Computed values

With ωB97X-D3(BJ), we obtain for gaseous CoMe(CO)⁻ (doublet, anion of: carbonyl(methyl)cobalt) a Hirshfeld charge q(Co) of -0.15 e, a methyl ligand Hirshfeld charge q(Me) of -0.43 e, a Hirshfeld charge on the CO ligand of -0.42 e, a Co Hirshfeld spin population of 1.42, a Hirshfeld spin population on the methyl ligand of 0.00 and an unpaired spin population on the carbon monoxide ligand from Hirshfeld analysis of -0.43.

With ωB97X-D3(BJ), we obtain for gaseous Co(O)H⁻ (quartet, anion of: hydridooxocobalt) a Hirshfeld charge q(Co) of -0.11 e, a Hirshfeld charge q(O) of -0.63 e, a Hirshfeld charge q(H) of -0.26 e, a Co Hirshfeld spin population of 2.50, an O Hirshfeld spin population of 0.49 and a H Hirshfeld spin population of 0.00.

With ωB97X-D3(BJ), we obtain for gaseous CoCl2Br⁺ (quartet, rearranged, cation of: bromodichlorocobalt) a Hirshfeld charge q(Co) of 0.56 e, a minimum Hirshfeld atomic charge q(Cl) of -0.11 e, a highest q_Hirshfeld among the Cl atoms of 0.21 e, a Hirshfeld charge q(Br) of 0.34 e, a Co Hirshfeld spin population of 2.70 and a minimum Cl atomic spin population (Hirshfeld) of 0.03.

With ωB97X-D3(BJ), we obtain for gaseous CoCl(CO)3⁺ (quartet, cation of: tricarbonylchlorocobalt) (remark: a ground state's spin is unsure) a Hirshfeld charge q(Co) of 0.36 e, a Hirshfeld charge q(Cl) of -0.14 e, a Hirshfeld fragment charge of each CO ligand of 0.26 e, a Co Hirshfeld spin population of 2.54, a Cl Hirshfeld spin population of 0.29 and a sum of the C and O Hirshfeld spin populations in each carbonyl ligand of 0.05.

With ωB97X-D3(BJ), we obtain for gaseous CoO(OH) (name: hydroxooxocobalt) a Hirshfeld charge q(Co) of 0.61 e, a Hirshfeld charge of the monatomic O ligand on the Co center of -0.35 e, a sum of Hirshfeld atomic charges over the OH ligand of -0.27 e, a Co Hirshfeld spin population of 2.94, a Hirshfeld ρs of the terminal O at the central Co of 0.92 and a Hirshfeld fragment spin population ρ_spin of the hydroxo ligand of 0.15.

Calculations on gaseous CoCl(CO)⁺ (quartet, cation of: carbonylchlorocobalt) with ωB97X-D3(BJ) yield a Hirshfeld charge q(Co) of 0.72 e, a Hirshfeld charge q(Cl) of -0.05 e, a Hirshfeld charge on the CO ligand of 0.33 e, a Co Hirshfeld spin population of 2.71, a Cl Hirshfeld spin population of 0.26 and an unpaired spin population on the carbon monoxide ligand from Hirshfeld analysis of 0.03.

With ωB97X-D3(BJ), we obtain for gaseous CoMe⁻ (quartet, anion of: methylcobalt) (remark: a ground state's spin is unsure) a Hirshfeld charge q(Co) of -0.56 e, a methyl ligand Hirshfeld charge q(Me) of -0.44 e, a Co Hirshfeld spin population of 2.86 and a Hirshfeld spin population on the methyl ligand of 0.14.

Calculations on gaseous CoF(NH2)⁺ (quintet, cation of: amidofluorocobalt) with ωB97X-D3(BJ) (remark: a ground state's spin is unsure) yield a Hirshfeld charge q(Co) of 0.88 e, a Hirshfeld charge q(F) of -0.22 e, a Hirshfeld charge of the amido ligand of 0.34 e, a Co Hirshfeld spin population of 2.92, a F Hirshfeld spin population of 0.22 and a Hirshfeld spin population of the amido group of 0.86.